First-principles data

Within r2SCAN, Ba2RhZn2 (space group #12) is found to have an enthalpy of formation of -0.29 eV/atom.
CGaNbTa (space group #164) was studied in r2SCAN, where its enthalpy of formation equals -0.59 eV/atom.
Within r2SCAN, Pd4Pt3Zr (space group #71) is found to have an enthalpy of formation of -0.56 eV/atom.
Within r2SCAN, Ge3Ir6SiSr (space group #187) is found to have an enthalpy of formation of -0.56 eV/atom.
Within r2SCAN, La2N6P2Ti (space group #166) is found to have an enthalpy of formation of -1.35 eV/atom.
Cs3NpSb2Te6 (space group #12) was studied in r2SCAN+rVV10, where its enthalpy of formation equals -0.89 eV/atom.
Sc6NiZn5 (space group Cmmm) was studied in r2SCAN, where its enthalpy of formation equals -0.41 eV/atom.
Ba2O5U (space group #15) was studied in r2SCAN, where its enthalpy of formation equals -3.37 eV/atom.
Within r2SCAN, La3Ni8Y (space group #160) is found to have an enthalpy of formation of -0.28 eV/atom.
CoHoIn5 (space group #123) was studied in r2SCAN, where its enthalpy of formation equals -0.30 eV/atom.
Within r2SCAN+U, Co2CuO7Rb4 (space group #2) is found to have an enthalpy of formation of -1.27 eV/atom.
Within r2SCAN+rVV10, Ca4GeI5 (space group #12) is found to have an enthalpy of formation of -1.52 eV/atom.